DFT results

[DFT-HSE06] monoclinic tantalum tetrachloride in C2/m: computed min. direct gap = 2.161 eV
[r2SCAN50] rhombohedral Rb2KAu3Bi2 in R-3m: computed min. direct gap = 3.573 eV